Calculated properties

Task: estimate the PBEsol on HSE06 geometries result for the point defect Ca_Si in 4H-SiC [No. 186] (4H polytype, charge +1, spin 3/2, on the quasi-cubic site of Si, about Cs symmetry, nucleus: Si with 4 C at 1.86 to 1.89 Å, 1.86 Å from the atom with the most spin, mean of 6 alike) (remark: a state with opposed spins is lower; the ground state is unsure; the isotropic part lacks core polarization).
Answer: Si-29 contact hyperfine constant 5.96 MHz and ²⁹Si anisotropic hyperfine parameter b (with A∥ = a + 2b) 0.13 MHz

Q: What does r²SCAN + Landauer transport give for Cu substituting for Al at the Σ5 (310)[001] symmetric tilt grain boundary in θ-CuAl2 (with 2.2 solute atoms per square nanometre) (remark: this method missed its lab check on pure metals' clean boundaries; may include another fault beside the boundary; may not be converged)?
A: The solute contribution to the specific grain boundary resistance is 0.062 fΩ m², the Sharvin-corrected specific resistance is 0.564 fΩ m², the mean reflection coefficient for electrons is 34.3 % and the area-normalized Landauer conductance is 0.6076 ×10¹⁵ S/m².

Q: What does optB88-vdW//rev-vdW-DF2 give for Ni(CH2CHCH2)Cp adsorbed on Ni/Si-terminated NiSi(111) precovered with 2.6 H per nm² (supercell area of 1.16 nm²) (remark: the same calculation in rev-vdW-DF2 missed its lab check on clean surfaces)?
A: The E_form referenced to the isolated gas-phase Ni(allyl)Cp molecule is -1.34 eV and the E_ads − E_ads(clean surface), positive if weaker is 0.70 eV.

Task: estimate the PBEsol on r²SCAN+rVV10 geometries result for a parallel-plate capacitor of wurtzite-type Al0.67Sc0.33N(0001) with both Mo(110) plates grounded (8 cation planes thick, ordered alloy with zigzag chains of the rarer cation, bcc Mo strained to fit the film, abrupt single-domain model, with 1/3 N removed and 1/3 O added for each outermost cation at its top interface, polarized toward the top interface) (remark: the same calculation in HSE06 missed its lab check).
Answer: EC − EF at the interface that the polarisation points away from 0.78 eV, Φn (P pointing toward the interface) 0.64 eV, hole Schottky barrier height with polarization pointing away from the interface 2.01 eV and hole Schottky barrier height with polarization pointing toward the interface 2.15 eV

Q: What does B3LYP-D4/C-PCM give for aqueous SiF3-OAl(OH)2(H2O) (before any attack on the bond shown by the dash)?
A: The r(Si–O_leaving) is 1.558 Å.

Q: What does rev-vdW-DF2 give for the reaction Ni(tmeda)Cl2(g) + 1/3 (CH3)2NNH2(g) → Ni(s) + tmeda(g) + 2/3 HCN(g) + 2 HCl(g) (tmeda: tetramethylethylenediamine) (remark: this method missed its lab check, putting depositions too far uphill)?
A: The reaction energy (electronic) is 1.66 eV, the Gibbs free energy of reaction at 200 °C and 1 bar partial pressure of each gas is -0.47 eV, the Gibbs free energy of reaction at 300 °C and 1 bar partial pressure of each gas is -0.84 eV and the Gibbs free energy of reaction at 400 °C and 1 bar partial pressure of each gas is -1.21 eV.

Q: What does CCSD(T)//ωB97X-D3(BJ) give for the gas-phase ligand exchange MoBr4 + SiH2I2 → MoBr3I + SiH2BrI (remark: not checked against measurements)?
A: The ΔrH(298 K) is -14.1 kJ/mol.

Task: estimate the r²SCAN result for F diffusion along the Σ5 (310)[001] symmetric tilt grain boundary in bcc W (remark: this method missed its lab check).
Answer: Q along [001] (formation + migration) 0.60 eV, Q along [1-30] (formation + migration) 1.50 eV, activation energy in the easiest direction minus the bulk value -0.35 eV and Qgb − Qv + E_seg (minimum over directions, E_seg < 0 for segregation) -3.26 eV

Q: What does RPBE//rev-vdW-DF2 give for the reaction Ir(CH2CHCH2)(CO)3* + H* → Ir(CO)3* + CH3CHCH2* on Ir(100) (remark: only an estimate, as no saddle converged)?
A: The activation energy Ea (reference: reactants adsorbed separately) is 0.79 eV.

Q: What does RPBE//r²SCAN+rVV10 give for the ligand transfer O* + SiF4 → O-SiF3* + F*, which hands F to a top Ti atom (originally bonded to 5 O) on bare r-TiO2(110) (r = rutile) (1.15 nm² supercell) (remark: not checked against measurements; sensitive to the slab's thickness)?
A: The activation energy from the adsorbed state is 0.57 eV, the ETS relative to the separated reactants is 0.83 eV, the backward reaction barrier is 1.24 eV and the highest overall barrier between any state and a later state on the energy profile is 0.83 eV.

Q: What does PBE0-D3(BJ) on r²SCAN+rVV10 geometries give for the reaction Si-O + HCl → Si-Cl + H-O of one molecule with one Si-O bond in a-Hf2Si2O5N2 (a single 1.61 Å bond, picked for its low TS energy, between the attacked Si (bound to 3 O, 1 N) and the leaving O (bound to 2 Si, bond angle 176°)) (remark: the same calculation in r2SCAN+rVV10 missed its lab check on reaction energies; a learned potential made the glass; the search is unsure in glasses with a metal; the attacked bond doesn't fully break)?
A: The energy change on reaction, starting from the free gas and the gas-free glass (negative when favoured) is 0.22 eV.

Task: estimate the r²SCAN on HSE06 geometries result for the Sr_Hf–Ta_Hf complex in ferroelectric orthorhombic HfO2 (charge 0, spin 1/2, about C1 symmetry, nucleus: Hf with 7 O at 2.01 to 2.31 Å, 2.08 Å from the atom with the most spin) (remark: this charge is never the stable one; the electron may be partly the host's own; the isotropic part lacks core polarization).
Answer: isotropic hyperfine coupling constant of ¹⁷⁷Hf -22.0 MHz and ¹⁷⁷Hf anisotropic hyperfine parameter b (A∥ = a + 2b) -0.86 MHz

Task: estimate the r²SCAN result for K on Al's site in Ru2Al3 [I4/mmm] (the lowest of the inequivalent sites) (remark: not checked against measurements).
Answer: K impurity formation energy, referenced to bulk K and bulk Al 6.94 eV

Task: estimate the HSE result for V_Si near the SiO2/Si0.25Ge0.75(001) interface (Si0.25Ge0.75 strain-relaxed) (d = 0.2 Å from interface 1 into a-SiO2, first shell 2 O / 2 Si) (remark: one site in one model; one charge is only metastable; the defect moves or rebonds away from this site; includes a wider rearrangement of the stack; this method missed its lab check).
Answer: E(0/-1) − EV, with EV of Si0.25Ge0.75 0.98 eV, (0/-1) charge transition level below the CBM of Si0.25Ge0.75 -0.15 eV, thermodynamic charge-state transition energy (0/-1) measured from the valence band top of amorphous SiO2 5.33 eV and depth of the (0/-1) defect level below the conduction band edge of amorphous SiO2 2.14 eV

Q: What does r²SCAN give for the P_N–Li_i complex in GaN (charge +1, atom: Li with 3 N at 1.98 to 1.99 Å, 6 Ga at 2.34 to 2.45 Å and 1 P at 2.54 Å, part of the defect)?
A: The QTAIM atomic charge of Li in the ground state is 0.81 e.

Task: estimate the HISS result for interstitial hydrogen in amorphous indium gallium magnesium oxide (In:Ga:Mg = 1:1:1) (structure 4, 154 atoms per cell) (remark: a learned potential made the glass; not checked against measurements).
Answer: (+1/-1) transition level below the conduction band minimum (most stable site for each charge state, hydride only for charge -1) -0.23 eV and EC − ε(+1/-1) with each charge state at its lowest-energy site 0.00 eV

Q: What does r²SCAN on HSE06 geometries give for the Mg_Si–Si_N complex in beta-Si3N4 (charge -2, spin 1/2, on the N site with 3 Si at a mean 1.74 Å, about Cs symmetry, nucleus: Mg with 4 N at 1.89 to 2.29 Å and 1 Si at 2.46 Å, part of the defect, 2.46 Å from the atom with the most spin)?
A: The e²qQ/h for ²⁵Mg is 21.5 MHz and the local spin population from Voronoi analysis is 0.105 electrons.

Task: estimate the HSE06 ΔSCF on r²SCAN geometries result for an O atom (neighbours Ga at 1.86 Å (which has 3 O), Ga at 1.88 Å (5 O), Zn at 1.92 Å (5 O); 2.76 Å from the defect) at an O vacancy holding one H (charge -1; as H on metal; the missing O was bonded to 1 In, 2 Ga and 1 Zn; nearest metals Ga at 1.5 Å, Zn at 1.7 Å, In at 2.4 Å, Ga at 2.5 Å and Ga at 2.9 Å) in amorphous InGaZnO4 (remark: not checked against measurements; a learned potential made the glass; it may ionize in a larger cell; metals trap two of the electrons, and in HSE06 such forms are almost never as stable as charge +1; without the cell's charged background, about 0.2 eV higher per unit of positive charge).
Answer: O 1s core-level binding energy shift relative to the O average in the defect-free film -0.23 eV

Q: What does ωB97M-V/SMD//B3LYP-D4 with no outer waters give for the aqueous conversion of [TiCl(OH)3(H2O)2]⁻ (distorted octahedral, doublet) to [TiCl(OH)3(H2O)]⁻ (trigonal bipyramidal, doublet) (balanced by liquid water) (remark: not checked against measurements)?
A: The standard Gibbs energy difference (products − reactants) at 25 °C is -13.2 kJ/mol.

Q: What does r²SCAN give for an O atom (bonded to 4 In and 1 Zn; 3.10 Å from the defect) at an O vacancy (charge 0; the missing O was bonded to 4 In; nearest metals In at 1.9 Å, In at 2.2 Å, In at 2.3 Å, In at 2.7 Å and In at 3.9 Å) in amorphous mixed oxide of indium, gallium and zinc in the atomic proportions 4:1:1 (remark: such values missed their lab check; a learned potential made the glass)?
A: The ¹⁷O QCC (C_Q) is -1.18 MHz and the electric field gradient asymmetry parameter is 0.11.

Q: What does r²SCAN molecular dynamics give for one impact of a neutral 25 eV Ar atom on clean amorphous Al2O3 surface (0° off-normal, 0 K slab, initial line of flight 0.83 Å from O (z = 1.5 Å) and 1.21 Å from Al (z = 1.9 Å), depth z positive into the slab from the outermost host atom) (remark: one trajectory, not a mean; a learned potential made the glass)?
A: The projectile depth at 1.2 fs is -1.77 Å, the projectile depth at 7.1 fs is -1.12 Å, the projectile depth at 13.1 fs is -0.47 Å, the projectile depth at 19.7 fs is 0.16 Å, the projectile depth at 21.2 fs is 0.29 Å and the projectile depth at 30.4 fs is 0.82 Å.

Task: estimate the optB88-vdW on rev-vdW-DF2 geometries result for an ordered monolayer of the phosphonic acid C2H7O3P (R-PO(OH)2 → RPO3H* + ½ H2, R = ethyl) on (111) face of bare gold (Γ = 4.58 molecules nm⁻², 1/cell) (remark: not checked against measurements; without the herringbone reconstruction).
Answer: SAM formation energy per molecule vs the unfunctionalized surface and gas-phase precursor (negative if exothermic) -0.72 eV

Q: What does r²SCAN+rVV10 give for the band of the Al-C stretch of CH3 bonded to Al and Mo (mixed with the Mo-C stretch of CH3 bonded to Al and Mo; one mode per cell) at the reacting site after the step AlHMe2 → AlMe2* + H* on bare Mo(110) (1.1 nm² cell) (remark: such values missed their lab check in r2SCAN+rVV10; the product may have lower forms)?
A: The harmonic frequency is 467 1/cm and the harmonic frequency of the deuterated isotopologue (D replacing H) is 440 1/cm.

Task: estimate the HSE result for the point defect Ge_Zn in ordered Mg0.5Zn0.5Se [No. 115] (ordered phase of the alloy) (remark: a charge may not be stable).
Answer: ZPL (h⁺ capture at q = 0) 1.48 eV, reorganisation energy λ for hole capture by a centre of charge 0 0.50 eV, ⟨ħω⟩ (h⁺ capture, initial q = 0) 23 meV, Huang–Rhys factor (lower bound) for hole capture in the 0 charge state 21.6, classical NMP hole-capture barrier (initial charge state 0) 0.48 eV and peak emission energy Eem for hole capture at charge 0 (if radiative) 0.98 eV